Computed values

Task: estimate the rev-vdW-DF2 result for HfMoSi5W2 (#8) (remark: doubtful: it includes the strain energy of another functional's geometry).
Answer: formation energy from the elements -0.21 eV atom⁻¹